Calculated properties

According to the RPA on formation and cohesion (on r2SCAN's orbitals), SrC2 (space group Pa-3) has an E_coh (RPA) of 5.44 eV per atom and an E_f (RPA) of -0.20 eV per atom. In experiments on SrC2 (I4/mmm), the formation enthalpy is -18 kcal/mol (298 K).